DFT results

## ZnO, nitrogen-for-oxygen substitution adjacent to an indium-for-zinc substitution (NO–InZn), charge 0, C3v symmetry, local vibrational mode: the 2nd highest of 2, 2-fold degenerate
r²SCAN results
share of the mode's kinetic energy (on the defect's N): 0.82
share of the mode's kinetic energy (on a Zn 1.93 Å from the defect's N, the highest in share of 3 such): 0.02
share of the mode's kinetic energy (on a Zn 1.93 Å from the defect's N, the 2nd highest in share of 3 such): 0.02
share of the mode's kinetic energy (on a Zn 1.93 Å from the defect's N, the 3rd highest in share of 3 such): 0.02

## GaAs, hydrogen interstitial defect adjacent to a gallium-on-arsenic antisite defect (H$_{\mathrm{i}}$–Ga$_{\mathrm{As}}$), charge -1, Cs symmetry, local vibrational mode: the highest of 3, an asymmetric Ga-H-Ga stretch
r²SCAN results
remark: the cell may be too small
share of the mode's kinetic energy (on the defect's H): 0.99
angle of the motion from a ⟨111⟩ direction (for the defect's H): 1 degrees

## wurtzite GaN [P63mc], Si on Ga's site next to interstitial F, charge 0, Cs symmetry, local vibrational mode: the 8th highest of 10 found about its light atoms, in a phonon gap
r²SCAN results
remark: further local modes may be missing
share of the mode's kinetic energy (on the defect's Si): 0.33
share of the mode's kinetic energy (on an N 1.83 Å from the defect's Si, the higher in share of 2 such): 0.14
share of the mode's kinetic energy (on an N 1.83 Å from the defect's Si, the lower in share of 2 such): 0.13
share of the mode's kinetic energy (on an N 1.84 Å from the defect's Si): 0.09
share of the mode's kinetic energy (on an N 1.85 Å from the defect's Si): 0.07
share of the mode's kinetic energy (on the defect's F): 0.03

## cuprite (Cu$_{2}$O), hydrogen interstitial defect adjacent to an oxygen monovacancy (H$_{\mathrm{i}}$–V$_{\mathrm{O}}$), charge -1, C2v symmetry, local vibrational mode: the 2nd highest of 2
r²SCAN results
share of the mode's kinetic energy (on the defect's H): 0.98
angle of the motion from a ⟨110⟩ direction (for the defect's H): 1 degrees

## alpha-quartz GeO2 [P3121], Hf on Ge's site next to interstitial H, charge +1, C1 symmetry, local vibrational mode: the 3rd highest of 3, mostly of atoms other than the defect's H, in a phonon gap
r²SCAN results
remark: may lie within the host's longitudinal optical band
share of the mode's kinetic energy (on an O 1.01 Å from the defect's H): 0.76
share of the mode's kinetic energy (on a nearby Ge): 0.09
share of the mode's kinetic energy (on the defect's H): 0.05

## wurtzite AlN [P63mc], Y on Al's site next to interstitial N, charge +3, C1 symmetry, local vibrational mode: the 2nd highest of 2
r²SCAN results
remark: the structure may be metastable in r2SCAN
share of the mode's kinetic energy (on the defect's N): 0.55
share of the mode's kinetic energy (on an N 1.42 Å from the defect's N): 0.19
share of the mode's kinetic energy (on an N 1.25 Å from the defect's N): 0.17
share of the mode's kinetic energy (on an Al 1.89 Å from the defect's N): 0.03
angle of the motion from the c axis (for the defect's N): 7 degrees

## zinc-blende AlAs [F-43m], C on As's site, charge -1, Td symmetry, local vibrational mode: the 2nd highest of 4, mostly of atoms other than the defect's C, 3-fold degenerate, in a phonon gap
r²SCAN results
share of the mode's kinetic energy (on an Al 2.03 Å from the defect's C, the highest in share of 4 such): 0.15
share of the mode's kinetic energy (on an Al 2.03 Å from the defect's C, the 2nd highest in share of 4 such): 0.14
share of the mode's kinetic energy (on an Al 2.03 Å from the defect's C, the 3rd highest in share of 4 such): 0.14
share of the mode's kinetic energy (on an Al 2.03 Å from the defect's C, the 4th highest in share of 4 such): 0.13

## monoclinic ZrO$_{2}$ [#14], germanium-for-zirconium substitution adjacent to a carbon-for-oxygen substitution (GeZr–CO), charge +4, at a 3-fold site of O, C1 symmetry, local vibrational mode: the 2nd highest of 3, mainly a stretch of O-C
r²SCAN results
share of the mode's kinetic energy (on the defect's C): 0.65
share of the mode's kinetic energy (on an O 1.28 Å from the defect's C): 0.34

## molybdenite (MoS$_{2}$) [#194], nitrogen-for-sulfur substitution (NS), 2H polytype, at the measured lattice, charge -1, C3v symmetry, local vibrational mode: the 3rd highest of 3, mostly of atoms other than the defect's N, in a phonon gap
r²SCAN results
share of the mode's kinetic energy (on a Mo 2.02 Å from the defect's N, the highest in share of 3 such): 0.21
share of the mode's kinetic energy (on a Mo 2.02 Å from the defect's N, the 2nd highest in share of 3 such): 0.21
share of the mode's kinetic energy (on a Mo 2.02 Å from the defect's N, the 3rd highest in share of 3 such): 0.21

## InP, indium monovacancy adjacent to a nitrogen-for-phosphorus substitution (VIn–NP), charge -3, C3v symmetry, local vibrational mode: the highest of 2, 2-fold degenerate
r²SCAN results
share of the mode's kinetic energy (on the defect's N): 0.94

## cubic Sc$_{2}$O$_{3}$ [#206], oxygen monovacancy adjacent to a nitrogen-for-oxygen substitution (VO–NO), charge +1, C1 symmetry, local vibrational mode: the only one, mainly a stretch of Sc-N
r²SCAN results
share of the mode's kinetic energy (on the defect's N): 0.66
share of the mode's kinetic energy (on a Sc 2.00 Å from the defect's N): 0.06
angle of the motion from a ⟨100⟩ direction (for the defect's N): 27 degrees

## cassiterite (SnO$_{2}$), nitrogen-for-oxygen substitution adjacent to an aluminum-for-tin substitution (NO–AlSn), charge +4, C1 symmetry, local vibrational mode: the 2nd highest of 6 found about its light atoms, an asymmetric O-N-O stretch
r²SCAN results
remark: the defect has a further local mode, which wasn't calculated
share of the mode's kinetic energy (on the defect's N): 0.66
share of the mode's kinetic energy (on an O 1.27 Å from the defect's N): 0.24
share of the mode's kinetic energy (on an O 1.26 Å from the defect's N): 0.08
angle of the motion from the c axis (for the defect's N): 44 degrees

## ferroelectric orthorhombic HfO$_{2}$, magnesium-for-hafnium substitution adjacent to a carbon-for-oxygen substitution (MgHf–CO), charge +4, at a 4-fold site of O, C1 symmetry, local vibrational mode: the 4th highest of 4
r²SCAN results
share of the mode's kinetic energy (on the defect's C): 0.78
share of the mode's kinetic energy (on an O 1.30 Å from the defect's C, the higher in share of 2 such): 0.09
share of the mode's kinetic energy (on an O 1.30 Å from the defect's C, the lower in share of 2 such): 0.06
share of the mode's kinetic energy (on an O 1.27 Å from the defect's C): 0.05

## 4H-SiC, carbon self-interstitial adjacent to an aluminum-for-silicon substitution (C$_{\mathrm{i}}$–Al$_{\mathrm{Si}}$), 4H polytype, charge +3, Cs symmetry, local vibrational mode: the 2nd highest of 7 found about its light atoms, mostly of atoms other than the defect's C and Al
r²SCAN results
remark: further local modes may be missing
share of the mode's kinetic energy (on a C 1.35 Å from the defect's C): 0.52
share of the mode's kinetic energy (on a C 1.32 Å from the defect's C): 0.44

## HfSiO4 [I41/amd], Al on Si's site next to a vacancy of O, charge 0, Cs symmetry, local vibrational mode: the highest of 2, in a phonon gap
r²SCAN results
share of the mode's kinetic energy (on an O 1.72 Å from the defect's Al, the higher in share of 2 such): 0.30
share of the mode's kinetic energy (on an O 1.72 Å from the defect's Al, the lower in share of 2 such): 0.30
share of the mode's kinetic energy (on the defect's Al): 0.21
angle of the motion from the c axis (for the defect's Al): 89 degrees

## ZnSe, hydrogen interstitial defect adjacent to a chlorine-for-selenium substitution (H$_{\mathrm{i}}$–Cl$_{\mathrm{Se}}$), charge 0, C2v symmetry, local vibrational mode: the 3rd highest of 4, a bend or wag of H across its bonds to Zn and Zn
r²SCAN results
share of the mode's kinetic energy (on the defect's H): 0.98
angle of the motion from a ⟨110⟩ direction (for the defect's H): 0 degrees

## 2H-WSe2 [P63/mmc], P on Se's site next to a vacancy of Se, 2H polytype, at the measured lattice, charge -1, C1 symmetry, local vibrational mode: the highest of 3
r²SCAN results
share of the mode's kinetic energy (on the defect's P): 0.88
share of the mode's kinetic energy (on a W 2.41 Å from the defect's P): 0.07
share of the mode's kinetic energy (on a W 2.42 Å from the defect's P): 0.02
angle of the motion from the c axis (for the defect's P): 21 degrees

## Ge, substitutional nitrogen atom adjacent to a substitutional carbon atom (NGe–CGe), at the measured lattice, charge -1, C3v symmetry, local vibrational mode: the 2nd highest of 3, 2-fold degenerate
r²SCAN results
remark: the cell may be too small
share of the mode's kinetic energy (on the defect's N): 0.92
share of the mode's kinetic energy (on a Ge 1.95 Å from the defect's N, the highest in share of 3 such): 0.03
share of the mode's kinetic energy (on a Ge 1.95 Å from the defect's N, the 2nd highest in share of 3 such): 0.03
share of the mode's kinetic energy (on a Ge 1.95 Å from the defect's N, the 3rd highest in share of 3 such): 0.03

## hexagonal La$_{2}$O$_{3}$, hydrogen interstitial defect adjacent to a silicon-for-lanthanum substitution (H$_{\mathrm{i}}$–Si$_{\mathrm{La}}$), charge -2, C1 symmetry, local vibrational mode: the highest of 5
r²SCAN results
remark: the structure may be metastable in r2SCAN
share of the mode's kinetic energy (on the defect's H): 0.97
angle of the motion from the c axis (for the defect's H): 88 degrees

## cubic Y2O3 [Ia-3], N on O's site next to Si on Y's site, charge +1, C1 symmetry, local vibrational mode: the highest of 5, shared by the defect's Si and N
r²SCAN results
share of the mode's kinetic energy (on the defect's Si): 0.42
share of the mode's kinetic energy (on an O 1.69 Å from the defect's Si, the highest in share of 3 such): 0.18
share of the mode's kinetic energy (on an O 1.69 Å from the defect's Si, the 2nd highest in share of 3 such): 0.17
share of the mode's kinetic energy (on the defect's N): 0.09
share of the mode's kinetic energy (on an O 1.69 Å from the defect's Si, the 3rd highest in share of 3 such): 0.07
angle of the motion from a ⟨100⟩ direction (for the defect's Si): 6 degrees

## zinc-blende CdTe [F-43m], Ag on Cd's site next to interstitial H, charge 0, C3v symmetry, local vibrational mode: the 2nd highest of 2, a bend or wag of H across its bonds to Te and Ag, 2-fold degenerate
r²SCAN results
share of the mode's kinetic energy (on the defect's H): 0.98

## MgO, boron-for-magnesium substitution adjacent to a boron-for-magnesium substitution (BMg–BMg), charge -1, C2v symmetry, local vibrational mode: the 5th highest of 5, mostly of atoms other than the defect's B and B
r²SCAN results
remark: may lie within the host's longitudinal optical band
share of the mode's kinetic energy (on a nearby O, the higher in share of 2 such): 0.12
share of the mode's kinetic energy (on a nearby O, the lower in share of 2 such): 0.11
share of the mode's kinetic energy (on an O 1.51 Å from the defect's B, the higher in share of 2 such): 0.10
share of the mode's kinetic energy (on an O 1.51 Å from the defect's B, the lower in share of 2 such): 0.09
share of the mode's kinetic energy (on a nearby Mg, the higher in share of 2 such): 0.07
share of the mode's kinetic energy (on a nearby Mg, the lower in share of 2 such): 0.07

## tetragonal SrTiO3 [I4/mcm], vacancy of Sr next to interstitial H, charge -1, Cs symmetry, local vibrational mode: the 2nd highest of 2, a bend or wag of H across its bond to O
r²SCAN results
remark: the perfect host has unstable modes in r2SCAN
share of the mode's kinetic energy (on the defect's H): 0.78
share of the mode's kinetic energy (on an O 0.97 Å from the defect's H): 0.08
angle of the motion from the c axis (for the defect's H): 90 degrees

## GaSb, hydrogen interstitial defect adjacent to a zinc-for-gallium substitution (H$_{\mathrm{i}}$–Zn$_{\mathrm{Ga}}$), charge 0, C3v symmetry, local vibrational mode: the highest of 2, mainly a stretch of Sb-H
r²SCAN results
share of the mode's kinetic energy (on the defect's H): 0.99
angle of the motion from a ⟨111⟩ direction (for the defect's H): 0 degrees

## theta-Al$_{2}$O$_{3}$, hydrogen interstitial defect adjacent to a magnesium-for-aluminum substitution (H$_{\mathrm{i}}$–Mg$_{\mathrm{Al}}$), charge 0, C1 symmetry, local vibrational mode: the 2nd highest of 2, a bend or wag of H across its bond to O
r²SCAN results
share of the mode's kinetic energy (on the defect's H): 0.93
share of the mode's kinetic energy (on an O 0.99 Å from the defect's H): 0.04

## GaP, gallium monovacancy adjacent to a silicon-for-gallium substitution (VGa–SiGa), charge 0, Cs symmetry, local vibrational mode: the highest of 4, mainly a stretch of P-Si
r²SCAN results
remark: the ground state's spin is unsure
share of the mode's kinetic energy (on the defect's Si): 0.58
share of the mode's kinetic energy (on a P 2.24 Å from the defect's Si): 0.31
share of the mode's kinetic energy (on a P 2.30 Å from the defect's Si): 0.06
angle of the motion from a ⟨111⟩ direction (for the defect's Si): 16 degrees

## zinc-blende ZnS [#216], hydrogen interstitial defect (H$_{\mathrm{i}}$), charge +1, C3v symmetry, local vibrational mode: the 2nd highest of 4 found about its light atoms, a bend or wag of H across its bond to S, 2-fold degenerate
r²SCAN results
share of the mode's kinetic energy (on the defect's H): 0.70
share of the mode's kinetic energy (on an S 1.34 Å from the defect's H): 0.12
share of the mode's kinetic energy (on a nearby Zn): 0.04

## CuAu-I ordered InGaAs2 [P-4m2], Be on Ga's site next to Te on As's site, In and Ga in alternate (001) planes (the real alloy is mostly random), charge 0, Cs symmetry, local vibrational mode: the highest of 3, mainly a stretch of As-Be
r²SCAN results
share of the mode's kinetic energy (on the defect's Be): 0.93
share of the mode's kinetic energy (on an As 2.28 Å from the defect's Be): 0.04
angle of the motion from the c axis (for the defect's Be): 39 degrees